Relaxed structures from a DFT study of interstitial O near the interface of HfO2/SiO2 on Si(001)

They can include metastable forms and reference structures, such as a clean host or a free molecule. Learned potentials proposed many of the starting structures, and made any amorphous part.

A periodic cell (H4Hf33O131Si122), relaxed in r2SCAN:
290
Lattice="10.8885 0 0 0 10.8885 0 1.0762 -0.3654 37.9438" pbc="T T T"
O 2.86 2.738 0.133
O 8.324 8.12 0.179
Si 9.469 9.276 0.24
Si 4.041 3.861 0.273
Si 1.598 1.741 0.412
Si 2.012 7.056 0.361
Si 4.11 9.396 0.397
Si 7.207 6.979 0.481
Si 7.521 1.808 0.555
Si 9.193 3.59 0.587
Si 0.252 8.16 1.524
Si 2.838 0.06 1.599
Si 5.686 2.793 1.639
Si 8.499 0.031 1.697
Si 3.042 5.475 1.705
Si 5.643 8.209 1.725
Si 0.111 2.78 1.843
Si 8.32 5.396 1.78
Si 4.284 1.389 2.96
Si 9.796 6.808 2.98
Si 1.54 9.542 2.983
Si 7.046 9.587 3.028
Si 6.939 4.116 3.145
Si 1.574 4.173 3.056
Si 4.355 6.818 3.112
Si 9.796 1.307 3.179
Si 5.644 0.042 4.367
Si 8.363 2.719 4.426
Si 2.942 2.753 4.36
Si 0.229 5.506 4.425
Si 2.926 8.203 4.371
Si 8.417 8.182 4.351
Si 0.271 -0.037 4.479
Si 5.66 5.483 4.519
Si 4.3 9.558 5.748
Si 1.621 1.389 5.773
Si 6.995 1.377 5.769
Si 4.264 4.098 5.787
Si 9.749 4.107 5.759
Si 1.582 6.861 5.769
Si 7.073 6.854 5.789
Si 9.748 9.513 5.78
Si 2.969 0.037 7.144
Si 8.377 0.012 7.102
Si 0.231 2.747 7.119
Si 5.652 2.748 7.122
Si 2.925 5.489 7.123
Si 8.41 5.468 7.147
Si 0.22 8.177 7.148
Si 5.679 8.21 7.124
Si 4.332 1.399 8.51
Si 9.733 1.379 8.462
Si 1.577 4.133 8.484
Si 7.015 4.103 8.482
Si 4.312 6.828 8.478
Si 9.761 6.825 8.524
Si 1.587 9.547 8.481
Si 7.044 9.564 8.497
Si 11.075 -0.002 9.813
Si 8.364 2.729 9.836
Si 2.977 2.805 9.827
Si 5.668 5.466 9.85
Si 2.969 8.203 9.84
Si 5.711 0.05 9.859
Si 11.113 5.464 9.878
Si 8.385 8.19 9.87
Si 1.583 1.398 11.058
Si 9.694 4.105 11.189
Si 1.607 6.845 11.204
Si 7.007 6.829 11.221
Si 4.369 9.56 11.185
Si 7.044 1.389 11.277
Si 4.341 4.128 11.266
Si 9.727 9.554 11.252
Si 2.985 0.109 12.396
Si 11.083 2.677 12.412
Si 2.99 5.544 12.594
Si 8.348 5.47 12.587
Si 5.698 8.208 12.617
Si 11.135 8.196 12.568
Si 8.35 -0.015 12.672
Si 5.702 2.76 12.662
Si 1.55 4.067 13.685
Si 1.69 9.63 13.745
Si 4.3 1.339 13.924
Si 9.813 1.339 13.901
Si 9.758 6.835 13.917
Si 4.274 6.953 14.042
Si 7.025 4.137 14.073
Si 7.023 9.514 14.132
Si 2.641 2.551 15.048
Si 10.962 5.2 15.056
Si 0.581 0.214 15.156
Si 8.768 2.96 15.189
Si 3.304 8.808 15.221
Si 5.122 10.431 15.232
Si 5.868 5.828 15.333
Si 8.277 7.894 15.428
O 1.583 1.429 15.593
O 9.878 4.091 15.663
O 7.103 6.81 15.755
H 0.878 5.819 16.133
O 3.052 3.372 16.392
O 8.288 2.141 16.535
H 5.403 -0.026 16.632
O 11.234 10.302 16.57
O 2.525 8.704 16.693
O 5.115 5.587 16.772
O 8.96 8.185 16.898
Si 1.321 9.42 17.542
O 6.456 3.579 17.556
Si 7.852 2.825 17.937
Si 2.584 3.421 17.942
O 10.075 6.007 17.939
O 1.065 4.026 18.083
Si 5.327 4.637 18.051
Si 9.81 7.593 18.16
O 11.255 8.315 18.228
O 9.178 3.627 18.442
O 2.694 1.949 18.579
O 3.843 4.24 18.596
Si 10.496 4.589 18.615
O 2.005 10.315 18.704
O 7.359 1.833 19.096
O 6.068 5.284 19.346
Si 2.105 0.808 19.548
O 8.99 7.83 19.557
O 6.597 10.308 19.801
O 0.613 1.336 19.926
Si 7.533 0.698 20.218
O 10.676 4.822 20.195
O 9.133 0.403 20.298
O 2.969 0.613 20.896
Si 6.294 4.777 20.851
Si 10.386 1.092 21.04
Si 9.169 8.11 21.154
O 7.784 4.416 21.259
O 6.679 7.177 21.346
Hf 6.008 9.182 21.283
O 5.137 3.799 21.425
O 10.469 8.92 21.465
O 7.106 1.146 21.703
O 3.25 5.707 21.655
O 5.804 6.104 21.747
Hf 9.748 4.517 21.849
O 10.048 2.47 21.905
O 4.266 8.236 21.904
O 7.922 8.966 21.87
O 9.224 6.679 22.025
O 1.651 7.721 22.102
O 2.716 3.121 22.236
Si 3.808 4.291 22.217
O 10.945 0.268 22.324
Si 3.102 7.174 22.335
O 5.195 10.472 22.621
Hf 3.177 1.003 22.836
O 11.299 4.858 23.145
Hf 0.7 9.2 23.067
Hf 7.511 6.588 23.28
O 2.567 9.946 23.308
Hf 6.557 0.892 23.601
O 4.886 2.022 23.663
O 1.571 1.742 23.793
O 3.82 4.573 23.862
O 6.486 4.948 23.921
O 8.866 4.857 23.916
Hf 10.421 1.501 23.963
O 8.397 1.981 24.034
O 3.37 7.185 24.027
O 5.891 7.588 24.081
Hf 4.437 9.17 24.134
Hf 1.802 3.789 24.198
O 11.444 7.808 24.608
Hf 10.395 6.034 24.733
O 10.609 10.568 24.733
O 8.656 7.4 24.755
O 6.248 10.136 24.852
Hf 5.026 5.898 25.01
O 3.729 0.326 25.076
Hf 7.532 3.594 25.063
O 10.964 3.069 25.261
O 1.343 5.471 25.483
O 6.577 1.665 25.596
Hf 4.523 2.216 25.771
O 2.688 3.003 25.922
O 5.579 3.997 26
Hf 2.134 7.297 25.992
O 3.693 8.756 26.012
O 6.656 6.262 26.375
O 3.728 6.009 26.511
O 8.574 9.741 26.525
O 9.738 5.98 26.603
Hf 6.801 -0.256 26.76
Hf 8.257 7.558 26.77
O 1.255 9.098 26.849
Hf 10.496 10.398 26.782
O 1.43 0.757 26.851
Hf 2.997 10.458 26.896
O 9.896 1.433 27.036
O 7.988 3.752 26.956
Hf 0.908 2.698 27.17
O 4.671 0.868 27.375
O 6.441 8.817 27.555
Hf 6.476 4.893 27.932
O 9.95 7.925 28.007
O 1.917 6.891 28.059
O 7.252 1.093 28.215
O 10.367 3.896 28.21
O 2.211 3.78 28.326
Hf 8.857 2.467 28.4
O 4.871 3.641 28.497
Hf 3.344 5.463 28.501
O 7.997 6.161 28.569
Hf 9.925 5.841 28.751
O 2.756 9.693 28.85
O 5.189 6.374 28.865
O 10.6 10.316 28.874
Hf 11.698 8.494 28.964
Hf 5.574 1.838 29.231
O 0.906 1.849 29.351
O 7.276 3.435 29.425
Hf 5.732 8.322 29.394
O 5.374 10.473 29.689
O 3.696 1.483 29.913
O 11.043 6.926 30.108
Hf 2.337 2.959 30.205
O 9.267 1.861 30.292
O 2.866 5.108 30.385
O 7.352 8.209 30.366
Hf 3.553 10.338 30.524
Hf 10.882 0.469 30.588
O 9.517 4.648 30.742
O 4.367 8.452 30.89
O 0.929 9.345 30.875
O 5.835 2.468 31.257
Hf 7.91 3.226 31.411
O 1.916 0.841 31.618
O 1.036 3.669 31.662
Si 7.691 8.392 31.935
Si 10.558 4.489 31.958
O 3.49 3.374 32.066
O 7.048 4.91 32.078
Hf 11.149 7.854 32.13
O 9.154 7.83 32.188
O 9.865 0.06 32.278
O 2.374 7.198 32.265
O 7.442 9.935 32.327
Si 4.809 2.583 32.523
Hf 2.495 5.172 32.467
O 7.802 1.688 32.642
O 11.217 5.803 32.617
O 6.481 7.573 32.75
O 3.187 9.824 32.706
Si 8.396 0.225 32.932
O 4.229 1.109 32.908
Si 2.72 0.46 33.005
O 4.703 5.93 32.95
Hf 4.037 7.94 32.959
O 9.739 3.583 33.067
Si 6.354 5.923 33.094
O 5.424 3.305 33.849
O 11.18 8.707 33.919
O 1.9 0.764 34.328
O 2.413 5.191 34.428
O 7.169 5.827 34.506
O 8.254 0.053 34.557
Si 9.964 3.433 34.728
O 3.395 7.611 34.817
O 11.49 2.876 35.068
O 9.24 7.463 35.232
O 3.469 2.532 35.33
O 8.769 2.506 35.258
O 9.621 4.909 35.279
Si 1.938 1.95 35.445
Si 5.097 2.788 35.377
Si 2.421 6.448 35.442
Si 10.738 8.134 35.353
O 6.182 1.559 35.525
Si 8.469 6.056 35.468
Si 7.796 1.234 35.561
O 11.802 6.976 35.732
O 5.432 3.804 36.609
O 10.796 9.227 36.585
O 1.85 1.269 36.914
O 2.857 5.889 36.907
O 7.853 5.997 36.97
O 8.147 0.78 37.062
H 5.831 9.604 37.129
H 10.759 3.649 37.205
O 4.106 7.893 37.864

A periodic cell (H4Hf33O131Si122, charge -1, net moment 1 μB), relaxed in r2SCAN:
290
Lattice="10.8885 0 0 0 10.8885 0 1.0762 -0.3654 37.9438" pbc="T T T"
O 2.862 2.737 0.202
O 8.327 8.12 0.242
Si 9.476 9.268 0.223
Si 4.045 3.859 0.262
Si 2.02 7.045 0.336
Si 1.599 1.732 0.409
Si 4.124 9.394 0.394
Si 7.527 1.796 0.533
Si 7.211 6.966 0.473
Si 9.204 3.583 0.58
Si 0.261 8.148 1.522
Si 2.847 0.054 1.605
Si 5.696 2.785 1.639
Si 8.506 0.025 1.698
Si 3.044 5.47 1.709
Si 5.649 8.199 1.731
Si 8.327 5.382 1.785
Si 0.11 2.769 1.853
Si 4.292 1.383 2.957
Si 9.803 6.798 2.973
Si 1.545 9.531 2.978
Si 7.054 9.578 3.023
Si 6.944 4.105 3.145
Si 1.578 4.163 3.051
Si 4.355 6.811 3.112
Si 9.794 1.298 3.184
Si 5.649 0.032 4.372
Si 2.946 2.742 4.365
Si 8.363 2.71 4.438
Si 0.229 5.493 4.428
Si 2.926 8.194 4.379
Si 8.422 8.169 4.354
Si 5.659 5.472 4.521
Si 0.274 10.838 4.481
Si 4.302 9.549 5.748
Si 1.621 1.376 5.772
Si 6.996 1.365 5.773
Si 4.267 4.086 5.788
Si 9.75 4.096 5.763
Si 1.583 6.848 5.77
Si 7.073 6.84 5.787
Si 9.751 9.5 5.78
Si 8.378 -0.002 7.109
Si 0.23 2.731 7.125
Si 5.65 2.735 7.132
Si 2.925 5.475 7.129
Si 5.678 8.194 7.129
Si 2.967 0.023 7.151
Si 8.407 5.454 7.154
Si 0.219 8.162 7.156
Si 4.327 1.385 8.513
Si 9.731 1.364 8.467
Si 1.577 4.117 8.484
Si 7.013 4.088 8.488
Si 4.312 6.813 8.482
Si 9.757 6.811 8.526
Si 1.585 9.534 8.486
Si 7.042 9.547 8.496
Si 11.071 -0.018 9.827
Si 8.359 2.71 9.85
Si 2.97 2.788 9.836
Si 5.707 0.03 9.864
Si 5.664 5.45 9.863
Si 11.11 5.446 9.88
Si 2.966 8.187 9.851
Si 8.38 8.175 9.878
Si 1.578 1.381 11.069
Si 9.693 4.089 11.189
Si 1.601 6.825 11.205
Si 7.003 6.817 11.226
Si 4.368 9.541 11.19
Si 7.036 1.363 11.283
Si 4.333 4.106 11.272
Si 9.718 9.538 11.26
Si 2.984 0.093 12.413
Si 11.072 2.658 12.432
Si 2.978 5.522 12.602
Si 8.35 5.455 12.593
Si 5.691 8.19 12.634
Si 11.126 8.175 12.576
Si 8.337 -0.039 12.693
Si 5.69 2.731 12.671
Si 1.538 4.051 13.696
Si 1.687 9.604 13.738
Si 4.29 1.316 13.949
Si 9.799 1.319 13.912
Si 9.753 6.818 13.927
Si 7.023 4.115 14.048
Si 4.261 6.93 14.041
Si 7.008 9.489 14.156
Si 2.624 2.538 15.081
Si 10.96 5.189 15.085
Si 0.566 0.176 15.17
Si 8.745 2.944 15.212
Si 3.281 8.773 15.246
Si 5.851 5.776 15.331
Si 5.106 10.407 15.268
Si 8.265 7.857 15.462
O 1.566 1.397 15.572
O 9.866 4.074 15.63
O 7.084 6.768 15.71
H 0.88 5.811 16.151
O 3.019 3.382 16.39
O 8.224 2.142 16.517
O 11.203 10.23 16.54
H 5.403 -0.048 16.66
O 5.088 5.479 16.718
O 2.462 8.632 16.665
O 8.94 8.124 16.914
Si 1.287 9.366 17.561
O 6.475 3.577 17.673
O 10.058 5.944 17.924
Si 7.848 2.76 17.997
Si 2.585 3.419 17.971
O 1.068 4.027 18.077
Si 5.341 4.663 18.106
Si 9.778 7.518 18.204
O 11.213 8.269 18.231
O 9.214 3.539 18.416
O 2.673 1.919 18.519
O 3.853 4.221 18.601
O 1.99 10.307 18.641
Si 10.491 4.541 18.66
O 7.397 1.636 19.014
O 6.054 5.502 19.26
Si 2.074 0.794 19.517
O 8.937 7.734 19.567
O 11.447 1.288 19.826
O 6.612 10.19 19.924
O 4.24 8.057 19.997
O 10.666 4.791 20.216
O 9.121 0.297 20.343
Si 7.512 0.594 20.259
O 2.936 0.623 20.847
Si 6.372 5.157 20.827
Si 10.389 1.027 21.01
O 7.794 4.442 21.07
Hf 5.766 8.821 21.122
Si 3.307 7.505 21.231
Si 9.059 7.987 21.192
O 3.242 5.874 21.284
O 5.21 4.167 21.387
O 6.34 6.619 21.518
O 1.841 8.08 21.502
O 10.285 8.881 21.545
O 7.117 1.246 21.666
O 10.046 2.418 21.842
Hf 9.655 4.469 21.857
O 7.711 8.576 21.926
Si 3.778 4.541 22.033
O 9.215 6.564 22.012
O 2.767 3.288 22.09
O 11.044 0.233 22.258
O 4.291 8.131 22.381
O 5.221 10.398 22.546
Hf 3.201 0.997 22.793
Hf 0.841 9.122 22.875
O 11.271 4.882 23.103
Hf 7.505 6.688 23.336
O 2.594 10.004 23.32
Hf 6.514 0.854 23.512
O 4.869 2.034 23.597
O 1.608 1.842 23.653
O 3.747 4.824 23.679
O 6.443 5.033 23.823
Hf 10.446 1.541 23.89
O 8.85 4.874 23.932
O 8.408 2.017 23.991
Hf 1.857 3.872 24.068
O 5.965 7.625 24.231
Hf 4.434 9.134 24.197
O 11.539 7.79 24.416
O 3.424 7.294 24.453
O 10.623 -0.226 24.713
Hf 10.429 6.059 24.698
O 8.763 7.464 24.77
O 6.267 10.148 24.846
Hf 7.482 3.619 24.991
Hf 4.967 5.958 24.976
O 3.71 0.378 25.099
O 10.991 3.095 25.178
O 6.561 1.667 25.533
O 1.345 5.495 25.489
Hf 4.522 2.229 25.719
O 2.705 3.082 25.82
O 5.561 4.016 25.914
Hf 2.2 7.322 25.993
O 3.802 8.875 26.246
O 6.706 6.263 26.36
O 8.627 9.779 26.501
O 3.763 5.948 26.595
O 9.773 6.007 26.598
Hf 6.853 -0.249 26.703
Hf 8.29 7.582 26.744
Hf 10.543 10.48 26.716
O 1.242 9.132 26.831
O 1.432 0.849 26.856
O 7.959 3.744 26.91
Hf 3.026 10.54 26.939
O 9.914 1.506 27.008
Hf 0.911 2.786 27.053
O 4.654 0.969 27.394
O 6.545 8.82 27.561
Hf 6.476 4.925 27.877
O 9.938 7.918 28.044
O 1.962 6.945 28.145
O 7.249 1.121 28.176
O 10.371 3.916 28.198
O 2.216 3.787 28.321
Hf 8.855 2.495 28.354
O 4.88 3.672 28.479
Hf 3.348 5.493 28.517
O 8.003 6.131 28.584
Hf 9.928 5.857 28.721
O 10.58 10.346 28.85
O 5.203 6.398 28.894
Hf 11.678 8.521 28.946
O 2.67 9.783 28.904
Hf 5.574 1.884 29.168
O 0.882 1.868 29.414
O 7.262 3.441 29.412
Hf 5.759 8.334 29.353
O 5.362 10.455 29.633
O 3.72 1.503 29.944
O 11.024 6.93 30.134
Hf 2.334 2.952 30.188
O 9.217 1.848 30.279
O 2.87 5.081 30.426
O 7.357 8.216 30.38
Hf 3.574 10.355 30.517
Hf 10.856 0.474 30.557
O 9.507 4.61 30.779
O 4.384 8.458 30.895
O 11.748 9.346 30.887
O 5.833 2.471 31.258
Hf 7.896 3.209 31.365
O 1.934 0.815 31.636
O 1.04 3.655 31.689
Si 7.682 8.405 31.942
Si 10.557 4.464 31.977
O 3.474 3.351 32.115
O 7.069 4.902 32.101
Hf 11.126 7.832 32.085
O 9.135 7.839 32.243
O 9.864 0.088 32.3
O 2.362 7.185 32.268
O 7.43 9.949 32.343
Hf 2.475 5.151 32.447
Si 4.81 2.571 32.516
O 11.202 5.783 32.643
O 7.79 1.712 32.688
O 3.208 9.811 32.742
O 6.479 7.577 32.766
Si 8.393 0.243 32.924
Hf 4.038 7.926 32.908
Si 2.736 0.446 33.008
O 4.246 1.103 32.958
O 4.713 5.917 32.967
O 9.77 3.558 33.117
Si 6.36 5.924 33.086
O 5.43 3.294 33.859
O 11.202 8.682 33.922
O 1.92 0.757 34.346
O 2.41 5.17 34.445
O 7.176 5.83 34.519
O 8.257 0.048 34.566
Si 9.978 3.422 34.746
O 3.415 7.607 34.826
O 11.498 2.867 35.134
O 8.796 2.499 35.332
O 9.629 4.891 35.331
O 9.261 7.449 35.284
Si 10.766 8.114 35.337
Si 1.95 1.941 35.445
O 3.481 2.523 35.397
Si 5.105 2.781 35.364
Si 2.443 6.446 35.415
Si 8.478 6.044 35.459
Si 7.805 1.228 35.553
O 6.193 1.565 35.572
O 11.833 6.983 35.791
O 5.433 3.8 36.622
O 10.796 9.22 36.591
O 1.857 1.253 36.933
O 2.884 5.875 36.903
O 7.854 5.991 36.981
O 8.139 0.749 37.072
H 5.851 9.601 37.133
H 10.804 3.672 37.225
O 4.114 7.893 37.895

A periodic cell (H4Hf33O131Si122, charge -2), relaxed in r2SCAN:
290
Lattice="10.8885 0 0 0 10.8885 0 1.0762 -0.3654 37.9438" pbc="T T T"
O 2.879 2.718 0.168
O 8.339 8.105 0.208
Si 9.484 9.26 0.237
Si 4.056 3.848 0.278
Si 2.024 7.037 0.344
Si 1.611 1.724 0.417
Si 4.129 9.379 0.408
Si 7.531 1.787 0.545
Si 7.216 6.964 0.481
Si 9.206 3.568 0.595
Si 0.266 8.138 1.519
Si 2.85 0.04 1.606
Si 5.701 2.772 1.641
Si 8.509 0.011 1.695
Si 3.047 5.458 1.704
Si 5.656 8.187 1.737
Si 8.327 5.374 1.782
Si 0.121 2.755 1.853
Si 4.299 1.366 2.965
Si 9.81 6.784 2.979
Si 1.553 9.514 2.985
Si 7.061 9.565 3.033
Si 1.586 4.15 3.06
Si 6.952 4.09 3.15
Si 4.362 6.792 3.117
Si 9.804 1.28 3.185
Si 5.655 0.014 4.374
Si 2.953 2.726 4.364
Si 8.372 2.691 4.434
Si 0.237 5.479 4.428
Si 2.934 8.175 4.378
Si 8.43 8.154 4.354
Si 5.667 5.454 4.522
Si 0.28 10.821 4.481
Si 7.006 1.347 5.777
Si 1.632 1.357 5.776
Si 4.275 4.066 5.793
Si 9.76 4.076 5.766
Si 1.592 6.829 5.775
Si 7.084 6.822 5.792
Si 4.311 9.527 5.754
Si 9.76 9.481 5.786
Si 8.387 -0.023 7.109
Si 0.241 2.711 7.124
Si 5.661 2.714 7.131
Si 2.934 5.455 7.129
Si 5.689 8.174 7.13
Si 2.977 0.003 7.15
Si 8.418 5.433 7.153
Si 0.229 8.142 7.156
Si 9.744 1.341 8.47
Si 4.341 1.362 8.518
Si 1.589 4.095 8.489
Si 7.024 4.066 8.491
Si 4.323 6.79 8.487
Si 9.77 6.787 8.531
Si 1.596 9.51 8.489
Si 7.055 9.524 8.503
Si 11.084 -0.043 9.824
Si 8.371 2.687 9.844
Si 2.986 2.766 9.836
Si 2.978 8.163 9.849
Si 5.719 0.005 9.864
Si 5.676 5.426 9.861
Si 11.122 5.421 9.883
Si 8.393 8.148 9.88
Si 1.595 1.355 11.067
Si 9.703 4.062 11.193
Si 1.617 6.799 11.21
Si 7.017 6.786 11.236
Si 4.38 9.516 11.196
Si 7.051 1.34 11.284
Si 4.35 4.085 11.279
Si 9.737 9.508 11.263
Si 2.997 0.065 12.407
Si 11.086 2.63 12.415
Si 8.359 5.42 12.597
Si 2.999 5.502 12.606
Si 11.146 8.147 12.578
Si 5.702 8.16 12.634
Si 8.353 -0.068 12.684
Si 5.71 2.708 12.672
Si 1.554 4.019 13.684
Si 1.712 9.574 13.749
Si 4.309 1.289 13.943
Si 9.819 1.287 13.903
Si 9.765 6.789 13.927
Si 7.038 4.079 14.075
Si 4.285 6.902 14.065
Si 7.025 9.462 14.152
Si 2.641 2.506 15.057
Si 10.97 5.149 15.066
Si 0.582 0.15 15.154
Si 8.77 2.894 15.209
Si 3.319 8.76 15.25
Si 5.872 5.748 15.347
Si 5.133 10.385 15.264
Si 8.275 7.833 15.449
O 1.584 1.37 15.569
O 9.888 4.031 15.64
O 7.117 6.729 15.721
H 0.9 5.77 16.127
O 3.028 3.348 16.38
O 8.293 2.059 16.526
O 11.215 10.231 16.549
H 5.426 -0.062 16.654
O 5.117 5.452 16.744
O 2.505 8.668 16.682
O 8.964 8.116 16.901
O 6.423 3.439 17.512
Si 1.303 9.363 17.552
Si 2.575 3.388 17.947
O 10.065 5.917 17.888
Si 7.82 2.712 17.957
O 1.051 3.985 18.057
Si 5.353 4.551 18.07
Si 9.814 7.495 18.16
O 11.255 8.227 18.198
O 9.154 3.547 18.409
O 2.635 1.893 18.521
O 3.85 4.171 18.597
Si 10.468 4.508 18.613
O 1.934 10.286 18.702
O 7.369 1.679 19.073
O 5.264 7.815 19.063
O 6.186 5.137 19.297
Si 2.017 0.797 19.53
O 9.033 7.702 19.565
O 11.398 1.319 19.855
O 6.607 10.223 20.007
O 10.658 4.759 20.177
Si 7.465 0.628 20.319
O 9.078 0.359 20.43
Hf 5.806 8.465 20.628
O 2.844 0.658 20.887
Si 6.387 4.973 20.881
Si 10.358 1.079 21.054
Si 9.137 7.987 21.173
O 7.827 4.37 21.256
O 5.21 4.017 21.483
O 6.284 6.464 21.497
O 10.287 8.972 21.567
O 7.067 1.314 21.721
O 3.319 5.826 21.657
O 7.716 8.43 21.835
O 10.06 2.46 21.923
Hf 9.727 4.501 21.858
O 9.331 6.582 22.046
O 4.219 8.341 22
O 1.597 7.795 22.069
O 2.764 3.215 22.215
Si 3.848 4.4 22.233
O 11.004 0.304 22.323
Si 3.048 7.259 22.354
O 4.931 -0.136 22.696
Hf 3.184 1.052 22.805
Hf 0.657 9.262 23.081
O 11.297 4.876 23.162
Hf 7.509 6.726 23.23
O 2.492 10.027 23.375
Hf 6.423 0.964 23.537
O 4.851 2.224 23.726
O 1.556 1.843 23.8
O 6.45 5.064 23.835
Hf 10.414 1.578 23.948
O 3.783 4.683 23.88
O 8.851 4.898 23.951
O 3.308 7.241 24.034
Hf 4.473 9.252 24.002
O 8.394 2.067 24.052
O 5.871 7.639 24.09
Hf 1.821 3.846 24.189
O 11.433 7.86 24.613
Hf 10.393 6.072 24.718
O 10.58 10.634 24.731
O 8.688 7.483 24.76
O 6.263 10.171 24.786
Hf 7.5 3.669 24.991
Hf 5.026 5.983 24.982
O 3.697 0.478 25.124
O 10.949 3.135 25.28
O 1.333 5.538 25.495
O 6.542 1.699 25.597
Hf 4.513 2.301 25.798
Hf 2.14 7.377 25.945
O 3.684 8.846 25.943
O 2.669 3.089 25.957
O 5.586 4.1 25.973
O 6.664 6.333 26.373
O 3.734 6.087 26.513
O 8.567 9.792 26.529
O 9.725 6.028 26.6
Hf 6.781 -0.191 26.683
Hf 8.26 7.618 26.737
O 1.245 9.15 26.846
Hf 3.006 10.517 26.846
Hf 10.492 10.45 26.757
O 1.415 0.812 26.871
O 7.964 3.781 26.92
O 9.893 1.479 27.04
Hf 0.895 2.754 27.136
O 4.687 0.884 27.403
O 6.414 8.886 27.543
Hf 6.464 4.93 27.881
O 9.947 7.969 28.011
O 1.909 6.946 28.059
O 7.25 1.115 28.203
O 10.344 3.936 28.219
O 2.175 3.849 28.345
Hf 8.827 2.514 28.352
O 4.862 3.636 28.433
Hf 3.321 5.526 28.46
O 7.99 6.172 28.577
Hf 9.914 5.889 28.713
O 2.762 9.721 28.837
O 5.176 6.41 28.86
Hf 11.7 8.54 28.941
O 10.595 10.358 28.875
Hf 5.568 1.847 29.195
O 0.907 1.895 29.384
O 7.247 3.463 29.413
Hf 5.724 8.361 29.358
O 5.366 10.504 29.723
O 3.689 1.513 29.924
O 11.032 6.971 30.113
Hf 2.351 3.003 30.186
O 9.243 1.893 30.273
O 2.906 5.154 30.387
O 7.341 8.245 30.352
Hf 3.533 10.366 30.505
Hf 10.87 0.518 30.562
O 9.501 4.662 30.778
O 4.363 8.474 30.891
O 0.946 9.383 30.87
O 5.831 2.491 31.259
Hf 7.9 3.247 31.365
O 1.919 0.864 31.638
O 1.049 3.719 31.654
Si 7.687 8.437 31.913
Si 10.561 4.515 31.97
O 3.491 3.406 32.08
O 7.061 4.933 32.088
Hf 11.145 7.885 32.088
O 9.15 7.887 32.187
O 9.869 0.096 32.278
O 2.369 7.234 32.268
O 7.435 9.98 32.315
Hf 2.492 5.206 32.429
Si 4.811 2.612 32.519
O 11.21 5.838 32.624
O 7.813 1.737 32.659
O 3.207 9.853 32.728
O 6.495 7.609 32.75
Si 8.399 0.265 32.912
Hf 4.044 7.971 32.925
Si 2.73 0.486 33.008
O 4.231 1.152 32.955
O 4.718 5.963 32.951
O 9.79 3.595 33.104
Si 6.365 5.958 33.082
O 5.426 3.332 33.86
O 11.189 8.717 33.916
O 1.913 0.781 34.343
O 2.426 5.203 34.413
O 8.26 0.072 34.546
O 7.179 5.856 34.507
Si 9.989 3.447 34.744
O 3.415 7.632 34.818
O 11.509 2.893 35.123
O 8.8 2.515 35.297
O 9.629 4.915 35.317
O 9.257 7.47 35.256
Si 10.76 8.136 35.338
O 3.483 2.546 35.377
Si 5.109 2.803 35.372
Si 2.445 6.463 35.414
O 6.201 1.581 35.539
Si 1.954 1.958 35.457
Si 8.477 6.066 35.464
Si 7.813 1.247 35.551
O 11.827 6.99 35.745
O 5.443 3.806 36.628
O 10.804 9.223 36.593
O 1.867 1.26 36.928
O 2.877 5.887 36.889
O 7.852 6.005 36.973
O 8.152 0.768 37.058
H 5.859 9.588 37.147
H 10.787 3.643 37.225
O 4.125 7.877 37.882
